First-principles data

first transition state in the aqueous cleavage of the Si-O bond of Si(OH)2-O in the ring Si(OH)2O(SiH2O)3 (a cluster model of SiO2) by OH⁻ with N(CH3)4⁺, 3 further explicit waters, etchant at 1 mol/L, its parts already together, associative path; at this point: Si-O forms and H transfer by ωB97M-V/SMD//B3LYP-D4 => Wiberg bond order (WBO) of the silicon–oxygen bond to the leaving group 0.63, partial charge on the central Si from IAO population analysis 1.89 e, charge of the departing O atom in the intrinsic atomic orbital basis -1.02 e, Si-O WBO (bond being formed) 0.19